Simulation summary

K2Fe2O(AsO4)2 (Pnma) | r2SCAN+U | enthalpy of formation: -1.77 eV per atom